DFT results

## HfSSe/HfS2 heterobilayer (top/bottom) in AbC/AcB stacking, upper layer Se-Hf-S bottom to top, sites lettered from the bottom, anions in capitals, strained to a common lattice
DFT-LDA results
remark: not checked against measurements
spacing of the atomic planes bounding the van der Waals gap: 2.934 Å
electrostatic potential jump from the vacuum below to the vacuum above: 116.3 mV
rigid-layer shear mode frequency: 13.5 cm^-1
out-of-plane rigid-layer mode frequency: 32.3 cm^-1

## parallel (P) GaSe-type AlSe on PtSe2, stacked AbC AbbA from bottom to top, sites lettered from the bottom, anions in capitals, strained to a common lattice
optB86b-vdW results
remark: not checked against measurements; sensitive to the choice of valence shells
spacing of the atomic planes bounding the van der Waals gap: 3.076 Å

## a bilayer of boron phosphide on WSSe (S-W-Se from the bottom) in AbA Bc stacking, sites lettered from the bottom, anions in capitals, strained to a common lattice
r²SCAN+rVV10 results
remark: not checked against measurements
spacing of the atomic planes bounding the van der Waals gap: 3.463 Å
electrostatic potential jump from the vacuum below to the vacuum above: 789.9 mV
rigid-layer shear mode frequency: 28.2 cm^-1
out-of-plane rigid-layer mode frequency: 53.8 cm^-1
sheet density of electrons donated by the lower layer to the upper layer: -4.11 ×10¹² cm⁻²

## bilayer of GaSe-type Ga2SSe (S-Ga-Ga-Se from the bottom) on H-MoTe2 in AbA BaaB stacking, sites lettered from the bottom, anions in capitals, strained to a common lattice
optB86b-vdW results
remark: not checked against measurements; sensitive to the choice of valence shells
spacing of the atomic planes bounding the van der Waals gap: 3.315 Å